First-principles data

With HSE06 hybrid DFT, we obtain for the C_B–V_B center in c-BN (charge +1, spin 3/2, about Cs symmetry, nucleus: B with 4 N at 1.53 to 1.58 Å, 1.53 Å from the atom with the most spin, mean of 4 alike) a quadrupole coupling eQVzz/h of ¹¹B of 0.27 MHz, a field-gradient asymmetry η of 0.48, a net spin on the atom (in its Voronoi cell) of -0.005 electrons, a net s spin on the atom (in its PAW sphere) of -0.004 electrons and a net p spin on the atom (in its PAW sphere) of -0.011 electrons.